Simulation summary

r2SCAN shifted to the HSE06 gap run on CsRbZrO₃ [C2/c, no. 15] finished: refractive index at long wavelengths = 1.77, electronic permittivity = 3.14, refractive index at 589 nm = 1.80, birefringence at long wavelengths = 0.070, birefringence at 589 nm = 0.073, Abbe number = 40
r2SCAN+rVV10 run on Gd₂SiBr₂ [P3̄m1, no. 164] finished: net magnetic moment = 0.00 μB per atom